Simulation summary

## the Σ3 (110) twist grain boundary in fcc Ir
r2SCAN + Landauer transport results
remark: this method missed its lab check; may not be converged
RA product: 0.613 fΩ m²
R̄: 55.2 %
Landauer conductance per unit area: 0.9007 ×10¹⁵ S/m²

## fcc Rh(111) / Al-terminated θ-CuAl2(110) junction, bottom → top, 3:1 surface cells, ε_max = 2.6%, close-packed rows ∥
LDA + Landauer transport results
remark: the same calculation in r2SCAN missed its lab check on sharp joins of pure metals; an idealized interface; its magnetic state is unsure
RA product: 1.56 fΩ m²
average electron reflection coefficient, incident from the bottom Rh: 80.1 %
mean backscattering probability for electrons from the upper CuAl2: 53.7 %
Landauer conductance per unit area: 0.4274 ×10¹⁵ S/m²

## fcc Rh(111)/Cl/fcc Rh(111) junction with 12.4 Cl atoms per nm², layers from bottom to top, close-packed rows in parallel, the two leads related by a twin
r2SCAN + Landauer transport results
remark: this method missed its lab check on sharp joins of pure metals; an idealized interface; tunneling, so only an order of magnitude; it has moments that may be an artifact
RA product: 50.7 fΩ m²
R̄: 99.1 %
Landauer conductance per unit area: 0.01956 ×10¹⁵ S/m²

## hcp Ti (31-41) twin boundary
PBEsol + Landauer transport results
remark: the same calculation in r2SCAN missed its lab check; may depend on the cell's size; its magnetic state is unsure
RA product: 2.71 fΩ m²
R̄: 63.0 %
Landauer conductance per unit area: 0.2326 ×10¹⁵ S/m²

## bcc Mo(110) / Y-terminated C15 Al2Y(111) junction, bottom-to-top order, 23:6 surface-cell match, maximum strain 1.5%, 9° twist between close-packed rows of successive crystals
PBEsol + Landauer transport results
remark: the same calculation in r2SCAN missed its lab check on sharp joins of pure metals; an idealized interface
RA product: 2.10 fΩ m²
average electron reflection coefficient, incident from the bottom Mo: 77.3 %
mean backscattering probability for electrons from the upper Al2Y: 37.1 %
Landauer conductance per unit area: 0.2720 ×10¹⁵ S/m²

## Ta-terminated rock-salt TaN(111) / CsCl-type NiAl(110) junction, bottom-to-top order, 11:8 surface-cell match, maximum strain 1.8%, 8° twist between close-packed rows of successive crystals
r2SCAN + Landauer transport results
remark: this method missed its lab check on sharp joins of pure metals; an idealized interface
RA product: 1.59 fΩ m²
mean electron reflectivity (incidence from the lower TaN): 74.8 %
mean backscattering probability for electrons from the upper NiAl: 59.2 %
Landauer conductance per unit area: 0.4209 ×10¹⁵ S/m²

## the hcp Ru(0001) / CsCl-type OsSi(110) junction, listed from the bottom up, matched at 15:8 surface cells, strained by up to 1.2%, close-packed rows parallel
LAK + Landauer transport results
remark: the same calculation in r2SCAN missed its lab check on sharp joins of pure metals; an idealized interface
RA product: 4.39 fΩ m²
average electron reflection coefficient, incident from the bottom Ru: 89.7 %
mean backscattering probability for electrons from the upper OsSi: 61.7 %
Landauer conductance per unit area: 0.1724 ×10¹⁵ S/m²

## Σ75 (7-51)[11-2] symmetric tilt grain boundary in rock-salt TiN
LAK + Landauer transport results
remark: the same calculation in r2SCAN missed its lab check on pure metals' clean boundaries
RA product: 0.793 fΩ m²
R̄: 50.0 %
Landauer conductance per unit area: 0.6304 ×10¹⁵ S/m²

## antiphase boundary on (0 0 1) with displacement vector 1/2[1 0 0] in fluorite AuAl2
PBEsol + SOC + Landauer transport results
remark: the same calculation in r2SCAN missed its lab check on pure metals' clean boundaries
RA product: 0.646 fΩ m²
R̄: 29.7 %
Landauer conductance per unit area: 0.4598 ×10¹⁵ S/m²

## the (21-33) twin boundary in hcp Os
LAK + Landauer transport results
remark: the same calculation in r2SCAN missed its lab check
RA product: 0.966 fΩ m²
R̄: 56.3 %
Landauer conductance per unit area: 0.5831 ×10¹⁵ S/m²

## (-2 2 7)/(-5 5 3) asymmetric tilt boundary of fcc copper with a 45.0° rotation around the common [110] axis
LAK + Landauer transport results
remark: the same calculation in r2SCAN missed its lab check; a lower structure may exist; may depend on the cell's size
RA product: 0.176 fΩ m²
R̄: 16.5 %
Landauer conductance per unit area: 0.9410 ×10¹⁵ S/m²

## the Σ11 (332)[1-10] symmetric tilt grain boundary in L12 Al3Sc
PBEsol + Landauer transport results
remark: the same calculation in r2SCAN missed its lab check on pure metals' clean boundaries; a lower structure may exist; may depend on the cell's size
RA product: 1.50 fΩ m²
R̄: 45.3 %
Landauer conductance per unit area: 0.3025 ×10¹⁵ S/m²

## CsCl-type RuAl Σ3 (11-1)/(-1-15)[1-10] asymmetric tilt boundary
r2SCAN + Landauer transport results
remark: this method missed its lab check on pure metals' clean boundaries
RA product: 1.11 fΩ m²
⟨R⟩ for electrons impinging from the (11-1) grain: 61.1 %
⟨R⟩ for electrons impinging from the (-1-15) grain: 58.4 %
Landauer conductance per unit area: 0.5399 ×10¹⁵ S/m²

## the asymmetric 19° grain boundary (5 2 -7 -16)/(1 5 -6 -17) in hcp Ru
LAK + Landauer transport results
remark: the same calculation in r2SCAN missed its lab check
RA product: 0.519 fΩ m²
⟨R⟩ for electrons impinging from the (5 2 -7 -16) grain: 47.7 %
⟨R⟩ for electrons impinging from the (1 5 -6 -17) grain: 48.0 %
Landauer conductance per unit area: 0.9215 ×10¹⁵ S/m²

## junction of two C11b-phase WSi2(110) electrodes with interfacial O at an areal density of 7.1 atoms nm⁻², stack order bottom → top, close-packed rows ∥
PBEsol + Landauer transport results
remark: the same calculation in r2SCAN missed its lab check on sharp joins of pure metals; an idealized interface; sensitive to the cell, as the crystal has few channels; a lower structure may exist
RA product: 11.5 fΩ m²
R̄: 61.2 %
Landauer conductance per unit area: 0.05334 ×10¹⁵ S/m²

## Σ61 (11 1 0)[001] symmetric tilt grain boundary in bcc Ta
PBEsol + SOC + Landauer transport results
remark: the same calculation in r2SCAN missed its lab check
RA product: 0.310 fΩ m²
R̄: 35.9 %
Landauer conductance per unit area: 1.159 ×10¹⁵ S/m²